crystal, space group, functional, enthalpy of mixing ΔH_mix from the Amm2 end members In4P3As and Ga4P3As [meV/atom]
In2Ga2P3As, Amm2, vdW-DF-cx, 21.95
In3GaP3As, Pm, PBE, 22.07